Computed values

Compound, Symmetry, Case, Method, Remark, Result
rhombohedral LAO, R-3c, "(F_{O} + V_{La}) complex, most stable geometry for each charge state", HSE06, "rough, as the host's stress is far from linear; the supercell may bias an open shell's anisotropy; not checked against measurements", "algebraically smallest eigenvalue of P_ij, the elastic dipole tensor, in the 0 charge state (positive if the crystal expands) -0.8 eV; P_2 (q = 0), elastic dipole tensor eigenvalue with P_1 ≤ P_2 ≤ P_3 (positive for expansion) -0.1 eV; largest principal value of the elastic dipole tensor in charge state 0 (positive for lattice expansion) 1.1 eV"
wurtzite gallium nitride, -, "(Sc_{Ga} + V_{N}) complex, most stable geometry for each charge state", HSE06, the spin is unsure; not checked against measurements, "lowest principal value of the force dipole tensor at defect charge q = -1, Fermi level at the top of the valence band (positive when it dilates the crystal) 0.0 eV; median eigenvalue of P_ij for q = -1 and E_F = E_v (positive = lattice expansion) 5.3 eV; largest principal value of the elastic dipole tensor in charge state -1 with the Fermi level at the VBM (positive for lattice expansion) 7.7 eV"
alpha-Al2O3, R-3c, "interstitial Ir, in its lowest form at each charge", HSE06, not checked against measurements, "lowest principal value of the force dipole tensor at defect charge q = +1, Fermi level at the top of the valence band (positive when it dilates the crystal) 19.4 eV; median eigenvalue of P_ij for q = +1 and E_F = E_v (positive = lattice expansion) 25.6 eV; largest principal value of the elastic dipole tensor in charge state +1 with the Fermi level at the VBM (positive for lattice expansion) 51.0 eV"
zinc-blende cadmium telluride, -, "O_{i} defect, most stable configuration on the diffusion path", HSE06, a rival form or path lies close; not checked against measurements, "algebraically smallest eigenvalue of P_ij, the elastic dipole tensor, in the 0 charge state (positive if the crystal expands) 2.4 eV; P_2 (q = 0), elastic dipole tensor eigenvalue with P_1 ≤ P_2 ≤ P_3 (positive for expansion) 2.5 eV; largest principal value of the elastic dipole tensor in charge state 0 (positive for lattice expansion) 6.6 eV"
diamond cubic silicon, -, "(Te_{Si} + V_{Si}) complex, most stable geometry for each charge state", DD-r²SCAN, -, "lowest principal value of the force dipole tensor at defect charge q = -1, Fermi level at the top of the valence band (positive when it dilates the crystal) -9.7 eV; median eigenvalue of P_ij for q = -1 and E_F = E_v (positive = lattice expansion) -3.8 eV; largest principal value of the elastic dipole tensor in charge state -1 with the Fermi level at the VBM (positive for lattice expansion) 0.0 eV"
MgO (magnesium oxide), Fm-3m, "(Ga_{Mg} + V_{Mg}) complex, most stable geometry for each charge state", r2SCAN, not checked against measurements, "lowest principal value of the force dipole tensor at defect charge q = -1, Fermi level at the top of the valence band (positive when it dilates the crystal) -0.8 eV; median eigenvalue of P_ij for q = -1 and E_F = E_v (positive = lattice expansion) 0.8 eV; largest principal value of the elastic dipole tensor in charge state -1 with the Fermi level at the VBM (positive for lattice expansion) 1.0 eV"
quartz (silica), P3_221, "(Ge_{Si} + Mg_{Si}) complex, most stable geometry for each charge state", r2SCAN, depends on the cell's size; not checked against measurements, "algebraically smallest eigenvalue of P_ij, the elastic dipole tensor, in the 0 charge state (positive if the crystal expands) -12.2 eV; P_2 (q = 0), elastic dipole tensor eigenvalue with P_1 ≤ P_2 ≤ P_3 (positive for expansion) 8.8 eV; largest principal value of the elastic dipole tensor in charge state 0 (positive for lattice expansion) 16.5 eV"
zinc-blende boron monoarsenide, -, "B-site Zn, in its lowest form at each charge", DD-r²SCAN, not checked against measurements, "algebraically smallest eigenvalue of P_ij, the elastic dipole tensor, in the 0 charge state (positive if the crystal expands) 7.8 eV; P_2 (q = 0), elastic dipole tensor eigenvalue with P_1 ≤ P_2 ≤ P_3 (positive for expansion) 15.6 eV; largest principal value of the elastic dipole tensor in charge state 0 (positive for lattice expansion) 15.6 eV"
diamond-cubic germanium, Fd-3m, "(Al_{Ge} + F_{i}) complex, most stable geometry for each charge state", HSE06, -, "algebraically smallest eigenvalue of P_ij, the elastic dipole tensor, in the 0 charge state (positive if the crystal expands) 5.5 eV; P_2 (q = 0), elastic dipole tensor eigenvalue with P_1 ≤ P_2 ≤ P_3 (positive for expansion) 5.5 eV; largest principal value of the elastic dipole tensor in charge state 0 (positive for lattice expansion) 14.2 eV"
baddeleyite-type hafnia, -, "(Mg_{Hf} + Ti_{Hf}) complex, most stable geometry for each charge state", HSE06, not checked against measurements, "lowest principal value of the force dipole tensor at defect charge q = -2, Fermi level at the top of the valence band (positive when it dilates the crystal) -10.8 eV; median eigenvalue of P_ij for q = -2 and E_F = E_v (positive = lattice expansion) -5.7 eV; largest principal value of the elastic dipole tensor in charge state -2 with the Fermi level at the VBM (positive for lattice expansion) 0.7 eV"
zinc-blende ZnSe, F-43m, "V_{Zn} defect, most stable geometry for each charge state", r2SCAN, not checked against measurements, "algebraically smallest eigenvalue of P_ij, the elastic dipole tensor, in the 0 charge state (positive if the crystal expands) -4.6 eV; P_2 (q = 0), elastic dipole tensor eigenvalue with P_1 ≤ P_2 ≤ P_3 (positive for expansion) 1.0 eV; largest principal value of the elastic dipole tensor in charge state 0 (positive for lattice expansion) 3.0 eV"
2H-aluminum nitride, -, "(Mg_{Al} + S_{N}) complex, most stable geometry for each charge state", r2SCAN, not checked against measurements, "algebraically smallest eigenvalue of P_ij, the elastic dipole tensor, in the 0 charge state (positive if the crystal expands) 17.7 eV; P_2 (q = 0), elastic dipole tensor eigenvalue with P_1 ≤ P_2 ≤ P_3 (positive for expansion) 23.2 eV; largest principal value of the elastic dipole tensor in charge state 0 (positive for lattice expansion) 23.2 eV"
bixbyite scandia, -, "(Mg_{Sc} + V_{Sc}) complex, most stable geometry for each charge state", DD-r²SCAN, the supercell may bias an open shell's anisotropy; not checked against measurements, "lowest principal value of the force dipole tensor at defect charge q = -1, Fermi level at the top of the valence band (positive when it dilates the crystal) -6.2 eV; median eigenvalue of P_ij for q = -1 and E_F = E_v (positive = lattice expansion) 5.4 eV; largest principal value of the elastic dipole tensor in charge state -1 with the Fermi level at the VBM (positive for lattice expansion) 7.2 eV"
β-gallium(III) oxide, C2/m, "(Fe_{Ga} + Hf_{Ga}) complex, most stable geometry for each charge state", r2SCAN, the supercell may bias an open shell's anisotropy; not checked against measurements, "lowest principal value of the force dipole tensor at defect charge q = +1, Fermi level at the top of the valence band (positive when it dilates the crystal) 9.6 eV; median eigenvalue of P_ij for q = +1 and E_F = E_v (positive = lattice expansion) 11.3 eV; largest principal value of the elastic dipole tensor in charge state +1 with the Fermi level at the VBM (positive for lattice expansion) 11.8 eV"
rutile germania, -, "(N_{O} + N_{O}) complex, most stable geometry for each charge state", r2SCAN, not checked against measurements, "lowest principal value of the force dipole tensor at defect charge q = +2, Fermi level at the top of the valence band (positive when it dilates the crystal) 12.3 eV; median eigenvalue of P_ij for q = +2 and E_F = E_v (positive = lattice expansion) 16.5 eV; largest principal value of the elastic dipole tensor in charge state +2 with the Fermi level at the VBM (positive for lattice expansion) 26.4 eV"
wurtzite ZnO, P63mc, "Li on Zn's site next to Li on Zn's site, in its lowest form at each charge", HSEsol, the pair may not be bound; not checked against measurements, "lowest principal value of the force dipole tensor at defect charge q = -2, Fermi level at the top of the valence band (positive when it dilates the crystal) -6.2 eV; median eigenvalue of P_ij for q = -2 and E_F = E_v (positive = lattice expansion) -6.0 eV; largest principal value of the elastic dipole tensor in charge state -2 with the Fermi level at the VBM (positive for lattice expansion) -5.4 eV"
tetragonal rutile tin dioxide, -, "S_{i} defect, most stable configuration on the diffusion path", HSE06, a rival form or path lies close; not checked against measurements, "lowest principal value of the force dipole tensor at defect charge q = +2, Fermi level at the top of the valence band (positive when it dilates the crystal) 18.0 eV; median eigenvalue of P_ij for q = +2 and E_F = E_v (positive = lattice expansion) 21.8 eV; largest principal value of the elastic dipole tensor in charge state +2 with the Fermi level at the VBM (positive for lattice expansion) 29.6 eV"
c-boron nitride, -, "Zn_{i} defect, most stable configuration on the diffusion path", HSE06, not checked against measurements, "algebraically smallest eigenvalue of P_ij, the elastic dipole tensor, in the 0 charge state (positive if the crystal expands) 38.2 eV; P_2 (q = 0), elastic dipole tensor eigenvalue with P_1 ≤ P_2 ≤ P_3 (positive for expansion) 43.8 eV; largest principal value of the elastic dipole tensor in charge state 0 (positive for lattice expansion) 73.4 eV"
Si2N2O, Cmc21, "interstitial Ni, in the lowest form on its migration path", r2SCAN, a rival form or path lies close; not checked against measurements, "algebraically smallest eigenvalue of P_ij, the elastic dipole tensor, in the 0 charge state (positive if the crystal expands) -2.3 eV; P_2 (q = 0), elastic dipole tensor eigenvalue with P_1 ≤ P_2 ≤ P_3 (positive for expansion) 0.2 eV; largest principal value of the elastic dipole tensor in charge state 0 (positive for lattice expansion) 0.7 eV"
ordered Hf0.5Zr0.5O2, Pc, "(La_{Hf} + Ta_{Hf}) complex, atomically ordered alloy, global-minimum geometry for each charge state q", HSE06, not checked against measurements, "algebraically smallest eigenvalue of P_ij, the elastic dipole tensor, in the 0 charge state (positive if the crystal expands) 10.6 eV; P_2 (q = 0), elastic dipole tensor eigenvalue with P_1 ≤ P_2 ≤ P_3 (positive for expansion) 14.2 eV; largest principal value of the elastic dipole tensor in charge state 0 (positive for lattice expansion) 18.6 eV"
zinc-blende aluminum arsenide, F-43m, "(Si_{Al} + V_{Al}) complex, most stable geometry for each charge state", HSE06, not checked against measurements, "lowest principal value of the force dipole tensor at defect charge q = -2, Fermi level at the top of the valence band (positive when it dilates the crystal) -8.2 eV; median eigenvalue of P_ij for q = -2 and E_F = E_v (positive = lattice expansion) -7.7 eV; largest principal value of the elastic dipole tensor in charge state -2 with the Fermi level at the VBM (positive for lattice expansion) -6.9 eV"
zinc-blende gallium arsenide, -, "(V_{Ga} + H_{i}) complex, most stable geometry for each charge state", DD-r²SCAN, -, "lowest principal value of the force dipole tensor at defect charge q = -1, Fermi level at the top of the valence band (positive when it dilates the crystal) -6.2 eV; median eigenvalue of P_ij for q = -1 and E_F = E_v (positive = lattice expansion) -2.0 eV; largest principal value of the elastic dipole tensor in charge state -1 with the Fermi level at the VBM (positive for lattice expansion) -0.7 eV"
4H-silicon carbide, P6_3mc, "(Mg_{Si} + V_{C}) complex, most stable geometry for each charge state", r2SCAN, not checked against measurements, "lowest principal value of the force dipole tensor at defect charge q = +1, Fermi level at the top of the valence band (positive when it dilates the crystal) 2.1 eV; median eigenvalue of P_ij for q = +1 and E_F = E_v (positive = lattice expansion) 5.8 eV; largest principal value of the elastic dipole tensor in charge state +1 with the Fermi level at the VBM (positive for lattice expansion) 10.2 eV"
rock-salt titanium nitride, -, "(Ni_{Ti} + V_{Ti}) complex, most stable configuration on the diffusion path", RPBE, not checked against measurements, "lowest principal elastic dipole moment (positive sign: defect expands the lattice) -6.6 eV; intermediate eigenvalue of the elastic dipole tensor (positive for lattice expansion) -3.1 eV; elastic dipole tensor, max. principal value (> 0 for expansion) -0.8 eV"